Computed values

AlB2-type CrB2 (P6/mmm), +2.25% biaxial strain in the (11-20) plane, other dimensions held / DFT (r2SCAN) / lowest optical phonon at the zone centre (negative if imaginary): 381.1 cm⁻¹
Pd2AgCu3 (P4/mmm) / hybrid DFT (HSE06) / lowest optical phonon at the zone centre (negative if imaginary): 97.30 cm⁻¹
Cd₃Hg₃S₄Se₂ (P3m1, #156) / DFT (r2SCAN) / lowest optical phonon at the zone centre (negative if imaginary): 17.31 cm⁻¹
In₂GaAlS₄ (I4̄, #82) / DFT (PBEsol) / lowest optical phonon at the zone centre (negative if imaginary): 38.99 cm⁻¹ / mean electronic relative permittivity: 8.979 / long-wavelength refractive index (mean over directions): 2.997
Nb₄InGa (C2/m, #12) / MACE-MPA-0 (machine-learned potential) / lowest optical phonon at the zone centre (negative if imaginary): 88.49 cm⁻¹
ScZnIn (F-43m) / optB88-vdW / lowest optical phonon at the zone centre (negative if imaginary): 164.6 cm⁻¹
Zr₃S₄Te₂ (P3̄m1, #164), external pressure of 1.5 GPa / r2SCAN+rVV10 / lowest optical phonon at the zone centre (negative if imaginary): 24.37 cm⁻¹
MgCd₃Te₄ (P3m1, #156), uniaxial strain ε = +1% along [11̄00] / hybrid DFT (HSE06) / lowest optical phonon at the zone centre (negative if imaginary): 25.18 cm⁻¹
Pb₅C₄Ge (I4̄m2, #119), +1% (001) biaxial strain / PET-OMat-S (machine-learned potential) / lowest optical phonon at the zone centre (negative if imaginary): 37.83 cm⁻¹
Fr2KYI6 (Fm-3m), on the lattice of Fr2KYBr6 / DFT (PBEsol) / lowest optical phonon at the zone centre (negative if imaginary): -33.49 cm⁻¹ / mean electronic relative permittivity: 4.157 / long-wavelength refractive index (mean over directions): 2.039 / birefringence (extraordinary less ordinary index): 0.000
La₃NiAg₂ (P4/mmm, #123) / DFT (PBEsol) / lowest optical phonon at the zone centre (negative if imaginary): 29.20 cm⁻¹
In₃Ga₃Sb₅As (P3m1, #156) / DFT (PBEsol) / lowest optical phonon at the zone centre (negative if imaginary): 24.43 cm⁻¹ / mean lattice thermal conductivity at 300 K: 9.295 W/(m K) / lattice thermal conductivity across the c axis at 300 K: 10.36 W/(m K) / mean lattice thermal conductivity at 300 K with a single isotope of each element: 9.371 W/(m K)
MgSc₂CSb (P4/mmm, #123) / SevenNet-0 (machine-learned potential) / lowest optical phonon at the zone centre (negative if imaginary): 95.55 cm⁻¹
BaSrCdP₂ (Cmc2₁, #36), constrained to the BaSrZnP₂ lattice / DFT (r2SCAN) / lowest optical phonon at the zone centre (negative if imaginary): 71.43 cm⁻¹
Y2ZrP3 (I4/mmm), +1% biaxial strain in the (001) plane, other dimensions held / PET-OMat-S (machine-learned potential) / lowest optical phonon at the zone centre (negative if imaginary): 101.5 cm⁻¹
HfCu₂Zn (P4/mmm, #123) / DFT (PBEsol) / lowest optical phonon at the zone centre (negative if imaginary): 80.53 cm⁻¹